Computed values

La₄PSe₃ in #139; SevenNet-l3i5 (machine-learned potential); single-crystal elastic constant C44 16.07 GPa; Voigt-Reuss-Hill Poisson ratio ν_VRH 0.303; polycrystalline P-wave velocity 4.263 km/s; isotropic aggregate VS 2.268 km/s; Debye temperature from elastic constants 247.5 K
Hf₂ZrC₂N in #164; PET-OMat-S (machine-learned potential); single-crystal elastic constant C44 171.3 GPa; Voigt-Reuss-Hill Poisson ratio ν_VRH 0.213; polycrystalline P-wave velocity 6.524 km/s; isotropic aggregate VS 3.938 km/s; Debye temperature from elastic constants 559.2 K